First-principles data

Formula & Symmetry & Functional & Result \\
\hline
monoclinic Pt$_5$Si & #12 & r²SCAN & interband ε2 (3 eV) 13; interband ε2 (5 eV) 8.1 \\
cubic O$_{12}$Rb$_4$SnU$_3$ & #229 & r²SCAN & electrons per atom (filled shells, Rb 4p) 5.9; band centre from the valence band top (filled shells, Rb 4p) -10.03 eV; electrons per atom (filled shells, U 6d) 1.8; band centre from the valence band top (filled shells, U 6d) -3.99 eV; electrons per atom (filled shells, U 5f) 2.5; band centre from the valence band top (filled shells, U 5f) -2.84 eV \\
MnNi4Pt & Cmmm & r²SCAN & site moments (Mn) 3.71 μB; site moments (Pt) 0.32 μB \\
BaAgGa2Sn & Imm2 & r²SCAN & field gradient Vzz (Sn) -12.3 ×10²¹ V/m²; field gradient's asymmetry (Sn) 0.03 \\